First-principles data

Q: What does GFN1-xTB (tight binding) give for wurtzite silicon carbide ((0001) biaxial strain, ε = +0.8%)?
A: The energy relative to the unstrained cell is 2.186 meV/atom and the mean in-plane stress, positive in tension is 3.814 GPa.

Q: What does PBEsol+D3 give for delafossite copper aluminum oxide (R-3m) (under biaxial strain of +1% in the (0001) plane, other dimensions fixed)?
A: The energy relative to the unstrained cell is 2.461 meV/atom and the mean in-plane stress, positive in tension is 3.817 GPa.

Task: estimate the WC result for cubic SrF2 (Fm-3m) (-0.75% biaxial strain in the (110) plane).
Answer: energy relative to the unstrained cell 0.734 meV/atom and mean in-plane stress, positive in tension -0.946 GPa

Q: What does GFN1-xTB (tight binding) give for altaite (lead telluride) ((001) biaxial strain, ε = +0.5%)?
A: The energy relative to the unstrained cell is 1.464 meV/atom and the mean in-plane stress, positive in tension is 1.491 GPa.

Q: What does GGA-PBE give for fluorite-type SrCl2 (Fm-3m) (-1.5% uniaxial strain along [111])?
A: The energy relative to the unstrained cell is 0.270 meV/atom and the uniaxial stress, positive in tension is -0.374 GPa.

Q: What does GFN1-xTB (tight binding) give for w-BN (P63mc) (+4.5% shear strain between [1-100] and [0001])?
A: The energy relative to the unstrained cell is 11.51 meV/atom and the shear stress is 13.85 GPa.

Task: estimate the PBEsol+D3 result for K3AuO (Pm-3m) (-1% biaxial strain in the (001) plane).
Answer: energy relative to the unstrained cell 0.929 meV/atom and mean in-plane stress, positive in tension -0.612 GPa

Q: What does PET-OMat-S+D3(BJ) (machine-learned potential) give for Ni1 P4 Si3 (I-42m) ((001) biaxial strain, ε = -4.5%)?
A: The energy relative to the unstrained cell is 31.81 meV/atom and the mean in-plane stress, positive in tension is -6.942 GPa.

Q: What does GGA-PBE give for layered LiRhO2 (R-3m) (-3% biaxial strain in the (0001) plane)?
A: The energy relative to the unstrained cell is 15.73 meV/atom and the mean in-plane stress, positive in tension is -8.576 GPa.

Task: estimate the GFN1-xTB (tight binding) result for wurtzite indium nitride ((0001) biaxial strain, ε = +4.5%).
Answer: energy relative to the unstrained cell 27.35 meV/atom and mean in-plane stress, positive in tension 5.333 GPa

Task: estimate the Stillinger-Weber (force field) result for wurtzite gallium nitride (P6_3mc) (-3% axial strain in the [0001] direction).
Answer: energy relative to the unstrained cell 9.912 meV/atom and uniaxial stress, positive in tension -9.092 GPa

Q: What does PET-MAD-S 1.6 (machine-learned potential) give for alpha-diplatinum silicide ((001) biaxial strain, ε = -1.5%) (remark: doubtful)?
A: The energy relative to the unstrained cell is 0.697 meV/atom and the mean in-plane stress, positive in tension is -0.065 GPa.

Q: What does GGA-PBEsol give for As1 B2 Sb1 (R3m) ((11-20) biaxial strain, ε = +1.5%)?
A: The energy relative to the unstrained cell is 6.355 meV/atom and the mean in-plane stress, positive in tension is 4.239 GPa.

Task: estimate the PBE+D3(BJ) result for zinc-blende ZnS (F-43m) (-0.5% uniaxial strain along [111]).
Answer: energy relative to the unstrained cell 0.199 meV/atom and uniaxial stress, positive in tension -0.586 GPa

Task: estimate the PET-MAD-S 1.6 (machine-learned potential) result for α-tantalum ((001) biaxial strain, ε = -0.5%).
Answer: energy relative to the unstrained cell 0.251 meV/atom and mean in-plane stress, positive in tension -0.501 GPa

Q: What does CHGNet 0.3.0 (machine-learned potential) give for magnesium silicide (Fm-3m) (-0.75% axial strain in the [110] direction)?
A: The energy relative to the unstrained cell is 0.078 meV/atom and the uniaxial stress, positive in tension is -0.151 GPa.